Computed values

ScBr2* + H* ⟶ ScBr* + HBr* on the mixed Sc-Si termination of ScSi(010) with axes c < a < b; r2SCAN+rVV10//rev-vdW-DF2 (remark: the same calculation in rev-vdW-DF2 missed its lab check; no saddle, and the path may rise further; the top lies below the separated reactants or products); maximum energy along the proposed reaction path, relative to the separately adsorbed reactants 3.22 eV
elementary step Al(CH3)2* + RhCl3* → Al(CH3)2Cl* + RhCl2* on Al/Rh-terminated RhAl(110); rev-vdW-DF2 (remark: this method missed its lab check; close to its periodic image, so may depend on the cell's size; no saddle, as the path falls straight to the products); maximum energy along the proposed reaction path, relative to the separately adsorbed reactants 0.03 eV